DFT results

At the DD-PBE0 on HSE06 geometries level, the As_Si-O_C complex in 4H-carborundum (4H polytype, charge +2, spin 1/2, on the hexagonal site of C and the quasi-cubic site of Si, about Cs symmetry, nucleus: C with 4 Si at 1.87 to 1.89 Å, 4.64 Å from the atom with the most spin) shows a ¹³C isotropic hyperfine parameter a_iso of 12.0 MHz, a ¹³C anisotropic hyperfine parameter b (A∥ = a + 2b) of 2.48 MHz and a spin density integrated over the atom's Voronoi cell of 0.023 electrons.
According to PBEsol on HSE06 geometries, the V_C defect in carbon (#227) (charge +1, spin 1/2, about C2v symmetry, nucleus: C with 4 C at 1.54 to 1.56 Å, 2.42 Å from the atom with the most spin, mean of 4 alike) has a ¹³C isotropic hyperfine parameter a_iso of 20.3 MHz, a ¹³C anisotropic hyperfine parameter b (A∥ = a + 2b) of 3.32 MHz and a spin density integrated over the atom's Voronoi cell of 0.025 electrons.